Cu2TeI6 (R-3); HSE06+D3; density ρ 5.030 g/cm^3; average nearest-neighbor distance 2.579 Å; unit-cell edge length a 7.350 Å; unit-cell parameter c 21.51 Å; ⟨d⟩ from the Cu site to its 6 NNs 3.285 Å
MgHg5S3Te3 (P3m1); r2SCAN; density ρ 6.867 g/cm^3; average nearest-neighbor distance 2.614 Å; unit-cell edge length a 4.410 Å; unit-cell parameter c 21.63 Å; ⟨d⟩ from the Hg site to its 4 NNs 2.713 Å
InB5PSb5 (P3m1); r2SCAN; density ρ 5.641 g/cm^3; average nearest-neighbor distance 2.243 Å; unit-cell edge length a 3.565 Å; unit-cell parameter c 21.62 Å; ⟨d⟩ from the B site to its 4 NNs 2.207 Å
Hf3PdCoAuAl3 (P-6); r2SCAN; density ρ 10.71 g/cm^3; average nearest-neighbor distance 2.622 Å; unit-cell edge length a 7.140 Å; unit-cell parameter c 3.437 Å; ⟨d⟩ from the Au site to its 6 NNs 2.593 Å
Sr2CdPBi (P4/mmm); r2SCAN; density ρ 5.248 g/cm^3; average nearest-neighbor distance 2.907 Å; unit-cell edge length a 5.850 Å; unit-cell parameter c 4.878 Å; ⟨d⟩ from the Cd site to its 2 NNs 2.439 Å
KS8 (C2/m), under 1.5 GPa pressure; r2SCAN; density ρ 2.219 g/cm^3; average nearest-neighbor distance 2.037 Å; ⟨d⟩ from the K site to its 7 NNs 3.162 Å
Ir3GaGe2 (P6/mmm); PBEsol; density ρ 13.04 g/cm^3; average nearest-neighbor distance 2.549 Å; unit-cell edge length a 5.449 Å; unit-cell parameter c 3.921 Å; ⟨d⟩ from the Ir site to its 10 NNs 2.640 Å
CrNi3Al2 (Cmmm); PBEsol; density ρ 6.661 g/cm^3; average nearest-neighbor distance 2.464 Å; unit-cell edge length a 4.058 Å; cell length b 12.19 Å; unit-cell parameter c 2.843 Å; d_avg (Ni site to first-shell neighbours) 2.605 Å
Ga6AsBi5 (R3); r2SCAN; density ρ 7.037 g/cm^3; average nearest-neighbor distance 2.629 Å; unit-cell edge length a 7.609 Å; unit-cell parameter c 21.72 Å; ⟨d⟩ from the Bi site to its 4 NNs 2.741 Å
BaBi2ZrO6 (R3); HSE06; density ρ 7.446 g/cm^3; average nearest-neighbor distance 2.183 Å; unit-cell edge length a 6.101 Å; unit-cell parameter c 15.41 Å; ⟨d⟩ from the Ba site to its 6 NNs 2.683 Å
C16Co2F24Se8 (P-1); r²SCAN+rVV10; density ρ 3.180 g/cm^3; average nearest-neighbor distance 1.465 Å; cell length b 9.763 Å; d_avg (Se site to first-shell neighbours) 1.870 Å
Ag3Ga2 (C2/m); r2SCAN; density ρ 8.517 g/cm^3; average nearest-neighbor distance 2.600 Å; unit-cell edge length a 7.353 Å; cell length b 5.696 Å; unit-cell parameter c 4.708 Å; conventional-cell β 113.7 °
V7Fe (I4/mmm); r2SCAN; density ρ 6.744 g/cm^3; average nearest-neighbor distance 2.529 Å; unit-cell edge length a 4.153 Å; unit-cell parameter c 11.78 Å; ⟨d⟩ from the Fe site to its 8 NNs 2.525 Å
Hf2Ir2Co2InSi (P-4m2); r2SCAN; density ρ 13.57 g/cm^3; average nearest-neighbor distance 2.672 Å; unit-cell edge length a 4.584 Å; unit-cell parameter c 5.835 Å; ⟨d⟩ from the Si site to its 14 NNs 2.874 Å
Y3Cd2Al7 (R-3m); r2SCAN; density ρ 4.684 g/cm^3; average nearest-neighbor distance 2.838 Å; unit-cell edge length a 5.587 Å; unit-cell parameter c 26.77 Å; ⟨d⟩ from the Cd site to its 6 NNs 2.825 Å
SnSiP2 (I-42d); r2SCAN; density ρ 3.994 g/cm^3; average nearest-neighbor distance 2.402 Å; unit-cell edge length a 6.553 Å; unit-cell parameter c 8.084 Å; ⟨d⟩ from the Sn site to its 4 NNs 2.856 Å
NbTi3Se6Te2 (P3m1); r²SCAN+D3(BJ); density ρ 5.675 g/cm^3; average nearest-neighbor distance 2.607 Å; unit-cell edge length a 3.535 Å; unit-cell parameter c 26.11 Å; ⟨d⟩ from the Ti site to its 6 NNs 2.633 Å
Nb3As2 (P4/m); r2SCAN; density ρ 8.253 g/cm^3; average nearest-neighbor distance 2.616 Å; unit-cell edge length a 9.949 Å; unit-cell parameter c 3.485 Å; d_avg (Nb site to first-shell neighbours) 2.765 Å
TaC2 (P6/mmm); r2SCAN; density ρ 12.35 g/cm^3; average nearest-neighbor distance 2.051 Å; unit-cell edge length a 3.244 Å; unit-cell parameter c 3.023 Å; ⟨d⟩ from the C site to its 3 NNs 1.873 Å
B3N2As (Fmm2); r²SCAN+D3(BJ); density ρ 3.104 g/cm^3; average nearest-neighbor distance 1.521 Å; unit-cell edge length a 2.738 Å; cell length b 7.164 Å; unit-cell parameter c 14.77 Å; ⟨d⟩ from the As site to its 3 NNs 1.874 Å
YbPd2 (Fd-3m); r2SCAN; density ρ 11.82 g/cm^3; average nearest-neighbor distance 2.830 Å; unit-cell edge length a 7.569 Å; ⟨d⟩ from the Pd site to its 6 NNs 2.676 Å
V6OsCo (Pm-3); r2SCAN; density ρ 8.876 g/cm^3; average nearest-neighbor distance 2.397 Å; unit-cell edge length a 4.700 Å; ⟨d⟩ from the Os site to its 12 NNs 2.634 Å
Al4N2PSb (Amm2); r2SCAN; density ρ 3.751 g/cm^3; average nearest-neighbor distance 2.070 Å; unit-cell edge length a 3.450 Å; cell length b 6.588 Å; unit-cell parameter c 11.24 Å; d_avg (Al site to first-shell neighbours) 2.010 Å
MgCdZnS3 (P63mc); HSE06; density ρ 3.644 g/cm^3; average nearest-neighbor distance 2.416 Å; unit-cell edge length a 4.000 Å; unit-cell parameter c 19.62 Å; ⟨d⟩ from the S site to its 4 NNs 2.452 Å
NaLi3Ta4O12 (Im-3); PBEsol; density ρ 7.374 g/cm^3; average nearest-neighbor distance 2.032 Å; unit-cell edge length a 7.561 Å; ⟨d⟩ from the Na site to its 12 NNs 2.679 Å
MgScRhPt (P42/mmc); r2SCAN; density ρ 9.527 g/cm^3; average nearest-neighbor distance 2.756 Å
TiV2CrN4 (Imma), Imma ordering, 62% unlike pairs; PBEsol (remark: doubtful); density ρ 6.169 g/cm^3; average nearest-neighbor distance 2.048 Å; unit-cell edge length a 5.818 Å; cell length b 8.212 Å; unit-cell parameter c 5.809 Å
Rb2AgBr7 (I4/mmm); HSE06; density ρ 3.716 g/cm^3; average nearest-neighbor distance 2.801 Å; unit-cell edge length a 8.099 Å; unit-cell parameter c 11.42 Å; ⟨d⟩ from the Ag site to its 4 NNs 2.465 Å
In2AlTe4 (I-4); r2SCAN; density ρ 4.983 g/cm^3; average nearest-neighbor distance 2.712 Å; unit-cell edge length a 6.559 Å; unit-cell parameter c 11.88 Å; ⟨d⟩ from the Te site to its 3 NNs 2.826 Å
Co3Mo2Al (P4/mmm); r2SCAN; density ρ 8.998 g/cm^3; average nearest-neighbor distance 2.515 Å; unit-cell edge length a 2.668 Å; unit-cell parameter c 10.26 Å; ⟨d⟩ from the Co site to its 14 NNs 2.707 Å
Hg2Sn2AsSb3 (Cm); PBEsol; density ρ 6.795 g/cm^3; average nearest-neighbor distance 2.712 Å; unit-cell edge length a 12.88 Å; cell length b 9.014 Å; unit-cell parameter c 9.085 Å; conventional-cell β 90.16 °
AuPF6 (Fm-3m); r2SCAN; density ρ 4.066 g/cm^3; average nearest-neighbor distance 1.730 Å; unit-cell edge length a 8.235 Å; ⟨d⟩ from the P site to its 6 NNs 1.620 Å